A V_Y^{0} center in a sheet of YHSe2 (32-atom cell, chemical potentials of the pure elements) was studied in r2SCAN, where its formation energy E_f equals 8.3 eV.

Within HSE06, a V_C^{0} center in hexagonal Ti3C2As [No. 194] (48-atom cell, chemical potentials of the pure elements) (remark: doubtful: it includes the strain energy of another functional's geometry) is found to have a formation energy E_f of 2.3 eV.